First-principles data

Task: estimate the r²SCAN+rVV10 result for the wurtzite-stannite Cu2CdSiSe4 (010) surface.
Answer: valence band maximum below the vacuum level 5.10 eV